{"formula": "free-standing HfO2 slab (parent phase: tetragonal P42/nmc, orientation: (110), cation layers: 12)", "case": "3.6 x 3.6 x 5.2 Å reference cell for hkl, uncovered surfaces", "xc": "r2SCAN+rVV10", "remark": "not checked against measurements; it may have no barrier to the lower form; only metastable", "interlayer separation Δz between cation planes 1 and 2 (plane 1 at the surface, two-face average) [Å]": 2.719, "interlayer separation Δz between cation planes 2 and 3 (plane 1 at the surface, two-face average) [Å]": 2.559, "interlayer separation Δz between cation planes 3 and 4 (plane 1 at the surface, two-face average) [Å]": 2.549, "interlayer separation Δz between cation planes 4 and 5 (plane 1 at the surface, two-face average) [Å]": 2.535, "interlayer separation Δz between cation planes 5 and 6 (plane 1 at the surface, two-face average) [Å]": 2.527, "interlayer separation Δz between cation planes 6 and 7 (plane 1 at the surface, two-face average) [Å]": 2.525}
{"formula": "antipolar Pbca Hf0.5Zr0.5O2 (100) slab in vacuum (6 cation layers)", "case": "clean film at a biaxial strain of +1.5%, Hf planes alternating with Zr planes, indexed to a 10.0 × 5.2 × 5.1 Å bulk cell", "xc": "r2SCAN+rVV10", "remark": "not checked against measurements", "interlayer separation Δz between cation planes 1 and 2 (plane 1 at the surface, two-face average) [Å]": 2.218, "interlayer separation Δz between cation planes 2 and 3 (plane 1 at the surface, two-face average) [Å]": 2.681, "interlayer separation Δz between cation planes 3 and 4 (plane 1 at the surface, two-face average) [Å]": 2.267}
{"formula": "a free-standing (100) film of 4 cation layers cut from cubic (Fm-3m) ZrO2", "case": "bare", "xc": "r2SCAN+rVV10", "remark": "not checked against measurements; the film left that phase as it relaxed, and what it became depends on the search", "interlayer separation Δz between cation planes 1 and 2 (plane 1 at the surface, two-face average) [Å]": 2.652, "interlayer separation Δz between cation planes 2 and 3 (plane 1 at the surface, two-face average) [Å]": 2.642}